Computed values

Within DFT (r2SCAN), an O atom (bonded to 1 In and 2 Ga; 3.04 Å from the defect) at interstitial H (charge -1; as a hydroxyl; nearest metals Zn at 2.5 Å, Ga at 2.8 Å, In at 2.9 Å, Zn at 3.0 Å and Ga at 3.1 Å) in InGaZnO4 (amorphous, quench rate = 270 K/ps) (remark: not checked against measurements; a learned potential made the glass; metals trap two of the electrons, and in HSE06 such forms are almost never as stable as charge +1; includes a lasting rearrangement of the glass; without the cell's charged background, about 0.2 eV higher per unit of positive charge; with the core hole its sign may differ) is found to have an initial-state chemical shift of the O 1s binding energy from its mean in the defect-free film of 0.00 eV and an initial-state O 1s core-level binding energy shift relative to the same atom in the defect-free structure of -0.04 eV.